| formula | symmetry | system | method | remark | result |
|---|---|---|---|---|---|
| threefold-coordinated C atom (Si_3≡C•) near the interface of SiO2 on polar 4H-SiC faces | - | 0.8 Å into the 4H-SiC from interface 2, the C face, (000-1), of 4H-SiC against SiO2, total charge 0, reaction: C• + H2 → C-H + H | RPBE | one path at one site in one model; the same calculation in HSE06 missed its lab check | relative energy of the initial state (zero: separated neutral dangling bond and H2 gas molecule) 1.00 eV; E_TS relative to neutral DB + H2(g) 1.02 eV; reaction energy ΔE_r with non-interacting reactants and non-interacting products 0.35 eV |
| orthorhombic Sr-Au compound SrAu2 | Imma, no. 74 | r2SCAN-relaxed structure, a < b < c | r2SCAN + SOC | - | ρ₀λ product along a (constant mean free path approximation) 16.3 ×10⁻¹⁶ Ω m²; resistivity–mean free path product for transport along b, constant-λ approximation 28.2 ×10⁻¹⁶ Ω m²; ρ₀λ product along c (constant mean free path approximation) 18.1 ×10⁻¹⁶ Ω m²; product of bulk resistivity and electron mean free path ρ_0λ (constant λ, conductivity averaged over directions) 19.7 ×10⁻¹⁶ Ω m² |
| amorphous phase of In-Ga-Zn-O with 1:2:1 cation stoichiometry | - | O atom (neighbours Ga at 1.88 Å (which has 4 O), Ga at 1.92 Å (5 O), Zn at 2.21 Å (5 O), In at 2.31 Å (5 O); 2.72 Å from the defect) at an O vacancy holding two H (charge +1; as H2; the missing O was bonded to 2 In, 1 Ga and 1 Zn; nearest metals Zn at 2.3 Å, In at 2.3 Å, In at 2.5 Å, Ga at 2.5 Å and In at 3.3 Å) | LAK on r2SCAN geometries | not checked against measurements; a learned potential made the glass; this form is never the stable one in HSE06 | ¹⁷O isotropic hyperfine coupling constant -63.8 MHz; principal value of A(¹⁷O) with the smallest magnitude -54.8 MHz; intermediate-magnitude principal value of the ¹⁷O hyperfine tensor -55.2 MHz; principal value of A(¹⁷O) with the largest magnitude -81.4 MHz |
| tetragonal Mo3P (molybdenum phosphide) | I-42m, no. 121 | - | RPBE//rev-vdW-DF2 | not checked against measurements | formation free energy at 200 °C with harmonic phonons, referenced to solid Mo and black phosphorus -0.352 eV per atom; formation free energy at 300 °C with harmonic phonons, referenced to solid Mo and black phosphorus -0.352 eV per atom; formation free energy at 400 °C with harmonic phonons, referenced to solid Mo and black phosphorus -0.353 eV per atom |
| amorphous phase of In-Ga-Zn-O with 4:1:1 cation stoichiometry | - | O atom (bonded to 3 In and 1 Zn; 3.85 Å from the defect) at interstitial H (charge +1; as a hydroxyl; nearest metals Ga at 2.4 Å, In at 2.6 Å, In at 2.6 Å, In at 2.9 Å and Ga at 3.2 Å) | r2SCAN | not checked against measurements; a learned potential made the glass; without the cell's charged background, about 0.2 eV higher per unit of positive charge; with the core hole its sign may differ | initial-state O 1s binding energy relative to the average for oxygen in the defect-free film 0.12 eV; ΔE_B(O 1s, initial state) with respect to the same site in the defect-free cell 0.02 eV |
| amorphous phase of In-Ga-Zn-O with 3:2:1 cation stoichiometry | - | O atom (bonded to 1 In, 1 Ga and 1 Zn; 3.67 Å from the defect) at interstitial H (charge +1; as a hydroxyl; nearest metals In at 2.4 Å, In at 2.6 Å, Ga at 2.6 Å, Ga at 2.6 Å and Zn at 2.7 Å) | LAK on r2SCAN geometries | such values missed their lab check; a learned potential made the glass; the sign means little, as η is near 1 | NQCC C_Q for ¹⁷O -4.74 MHz |
| gas-phase reaction Ir(C5Me5)(chd) + H2 → IrH(chd) + C5Me5H | - | chd: 1,3-cyclohexadiene | ωB97M-V//PBE0-D3(BJ) | not checked against measurements; the saddle lies below the separated products; oxidative addition wasn't searched | enthalpy of activation, ΔH‡, at T = 298 K for a single step, with separated reactants as the zero of enthalpy 158.5 kJ mol⁻¹; Gibbs free energy of activation at 298 K and 1 bar (one step, relative to separated reactants) 193 kJ mol⁻¹; Gibbs free energy of activation at 500 K and 1 bar (one step, relative to separated reactants) 218 kJ mol⁻¹; Gibbs free energy of activation at 700 K and 1 bar (one step, relative to separated reactants) 243 kJ mol⁻¹ |
| HCl adsorbed on CH3-terminated Si(111), with one CH3 on each top Si atom | - | coverage 0.87 × 10¹⁴ cm⁻², molecular state | RPA+rSE@PBEsol//r2SCAN+rVV10 | not checked against measurements | adsorption energy (negative if bound) -0.12 eV |
| one Pd atom on free-standing pristine monolayer 1H-MoS2, at 6% biaxial tension | - | - | HSE06+rVV10 on r2SCAN+rVV10 geometries | the same calculation in r2SCAN+rVV10 missed its lab check | E_ads at the most favorable site, referenced to the isolated atom, positive for binding 2.49 eV; E_TS (through-sheet penetration, free atom = 0) -0.53 eV |
| gas-phase dissociation AlH2Et → AlHEt + H | - | - | B2GP-PLYP-D3(BJ)//ωB97X-D3(BJ) | not checked against measurements | bond dissociation energy D_0 3.51 eV |
| slab model of the tetragonal ZrO2 (110) surface (P42/nmc, free-standing, 5 cation layers) | - | indexed with a = 3.6 Å, b = 3.6 Å, c = 5.2 Å, no adsorbates, symmetry imposed | HSE06 on r2SCAN+rVV10 geometries | not checked against measurements | total energy of the corresponding bulk phase relative to the bulk m-phase (P21/c) 95.3 meV per cation |
| a-HfO2 with an OH site density of 6.7 sites/nm² | - | reaction Hf(NMe2)4 → HfC8H24N4(H)* (in which the surface's O-H bond parts, with what it took from the surface in brackets; Hf(NMe2)4 = tetrakis(dimethylamido)hafnium) at a full inhibitor layer of (dimethylamino)trimethylsilane (bound by SiMe3(NMe2) + H* → SiC3H9* + C2H7N; 2.5 per nm²), 1.19 nm² slab cell, gas phase at 10 Pa | transition-state theory on ωB97M-V//r2SCAN+rVV10 | not checked against measurements; one patch of a glass that a learned potential made; with estimated vibrations | Arrhenius activation energy at 250 °C, relative to the adsorbed state 0.42 eV; decadic logarithm of the rate coefficient in s⁻¹ for reaction out of the adsorbed state at 250 °C 6.8; log10 of the forward rate per site in s⁻¹ at 250 °C, ignoring the reverse reaction -0.8 |
| MoCp(CO)2(NO) adsorbed on Mo(110) precovered with 11.4 H per nm² | - | 1.75 nm² cell | r2SCAN+rVV10//rev-vdW-DF2 | the same calculation in rev-vdW-DF2 missed its lab check on clean surfaces; an adsorbed state may be short-lived | adsorption energy E_ads (negative = bound) -6.00 eV |
| dissociation of adsorbed PH2 into adsorbed PH and adsorbed H on the Ru/Si-terminated (110) surface of CsCl-type RuSi | - | - | rev-vdW-DF2 | this method missed its lab check | forward activation barrier from the adsorbed reactant 0.73 eV |
| initially bare C-type (bixbyite) In2O3(111) after 2-for-1 substitution of Br for O at 6.8 O sites per square nanometer | - | 1.78 nm² surface cell | r2SCAN+rVV10 | a rebuilt layer, which a real surface needn't reach | total number of ruptured back bonds in the cell 4 |
| O vacancy near the interface of amorphous Al2O3 on the (001) surface of bixbyite In2O3 | - | 0.1 Å into the amorphous Al2O3 from interface 1, total charge +1, reaction: H in the O vacancy → the vacancy + H on a nearby anion | HSE06 | one path at one site in one model; not checked against measurements | forward activation energy 0.96 eV; back-reaction barrier, E_b,rev 1.32 eV; E_FS − E_IS -0.36 eV |